Computed values

When InAlGa2O6 (R3, No. 146) is calculated with MACE-MPA-0 (machine-learned potential), the V/N is 10.3 Å³ per atom.

We ran PBE0@PBE on a two-dimensional crystal of Sb2S2BrI (Pmn21, No. 31) (1 ML) (remark: doubtful: the step to a band edge, which was taken from another method's bands, may not hold here) and found that its CBM depth below vacuum is 3.23 eV.

When a sheet of Cd2MgZnCl8 is calculated with HSE06 (remark: doubtful: it includes the strain energy of another functional's geometry), the mixing enthalpy ΔH_mix with respect to CdZnCl4 and CdMgCl4 in the same 2D structure is 0.548 meV atom⁻¹.

We ran PBE on Va(S)⁰ in NbTl3S2Se2 (Fmm2, No. 42) (32-atom supercell) and found that its calculated width of the largest electronic gap close to EF is 0.655 eV and its calculated gap between the highest occupied and lowest unoccupied levels is 0.280 eV.

We ran SevenNet-l3i5 (machine-learned potential) on ScGa2AlO6 (R3) and found that its G_VRH is 84.32 GPa, its Young's modulus (Voigt–Reuss–Hill average) is 220.5 GPa, its elastic modulus C11 is 335.3 GPa, its elastic modulus C12 is 155.9 GPa, its elastic modulus C13 is 111.4 GPa and its elastic modulus C33 is 298.6 GPa.

When a (0001) slab of Co (around 8 Å in thickness) is calculated with PBEsol, the DOS near EF (about ±0.2 eV) is 0.815 states/eV per atom, the spin polarization near EF is -62.39 % and the maximum local spin moment is 1.704 Bohr magnetons.

We ran HSE06@PBE on the (001) surface of BiPO4 (Cmcm) (10.8 Å film) and found that its calculated Eg^dir is 5.434 eV.

We ran PBEsol on L11 PtCo (10-10) (R-3m, No. 166) (6.2 Å thick film) and found that its mean NN distance is 2.470 angstrom, its z_max − z_min of the slab's atomic positions is 4.979 angstrom and its minimum distance between any two atoms is 2.384 angstrom.

We ran r2SCAN+D3(BJ) on As(In)⁰ (next to 4 P) in In3P2As (I-4m2, No. 119) (30-atom supercell) and found that its calculated width of the largest electronic gap close to EF is 0.552 eV and its calculated gap between the highest occupied and lowest unoccupied levels is 0.552 eV.

When orthorhombic NiGe (001) (5.7 Å thick film) is calculated with MACE-MPA-0 (machine-learned potential), the specific surface energy is 1.21 J/m².

When FeB-type HfSi (001) (10.4 Å thick film) is calculated with PW91, the DOS near EF (about ±0.2 eV) is 0.626 states/eV per atom.

When Sb substituting for Sn in IrSn2 (Fm-3m) (12.5% Sb) is calculated with PBEsol, the DOS near EF (about ±0.4 eV) is 0.321 states/eV per atom.

We ran r2SCAN on SnNiCu2 (P21/m, No. 11) and found that its DOS near EF (about ±0.2 eV) is 0.404 states/eV per atom.

When CuCo2 (P-3m1, No. 164) is calculated with LDA (remark: doubtful: it includes the strain energy of another functional's geometry), the E_form is 0.09 eV atom⁻¹.

When ZnCdV2O7 (C2) is calculated with r2SCAN, the electron effective mass is 2.00 m_0.

When Co12IrFe (R-3, No. 148) is calculated with revTPSS (remark: doubtful: it includes the strain energy of another functional's geometry), the E_form is 0.03 eV atom⁻¹.